DFT results

hexagonal YCu₂Zn₃ (space group #191) was studied in HISS, where its calculated VBM–CBM gap equals 0.00 eV.